{"compound": "SrAl", "space_group": "R-3m", "method": "r2SCAN+rVV10", "bare intraband plasma frequency ħω_p [eV]": 2.29, "lowest unscreened intraband plasma energy over electric-field directions [eV]": 1.58, "first (lowest) plasmon energy [eV]": 9.91, "localized surface plasmon resonance quality factor −ε1/ε2 at 633 nm": 0.25, "solar energy absorption of an opaque layer [%]": 47, "visible light transmittance of a 10 nm film [%]": 39}
{"compound": "Au2CaGa2Zn2", "space_group": "R-3m, rhombohedral", "method": "DFT-r2SCAN", "5d-projected electron count per Au site in the occupied bands": 9.6, "band center ε_5d − EF of occupied Au states [eV]": -5.42, "3d-projected electron count per Zn site in the occupied bands": 10, "band center ε_3d − EF of occupied Zn states [eV]": -7.58, "4s-projected electron count per Ga site in the occupied bands": 1.5, "band center ε_4s − EF of occupied Ga states [eV]": -6.53}
{"compound": "K2Li14O14Pb3", "space_group": "Immm, orthorhombic", "method": "DFT-r2SCAN", "Bader volume averaged over K sites [Å^3]": 21.2, "Bader volume averaged over Li sites [Å^3]": 3.0, "Bader volume averaged over Pb sites [Å^3]": 14.0, "Bader volume averaged over O sites [Å^3]": 17.3}
{"compound": "PbYb2", "space_group": "P63/mmc, hexagonal", "method": "DFT-r2SCAN", "unscreened plasma frequency [eV]": 1.62, "square root of the mean-square Fermi velocity [×10⁵ m/s]": 2.57, "figure of merit ρ0λ [×10⁻¹⁶ Ω m²]": 60.5, "minimum plasma energy ħω_p [eV]": 1.61, "largest principal plasma frequency [eV]": 1.62, "ρ × λ (best axis) [×10⁻¹⁶ Ω m²]": 54.2}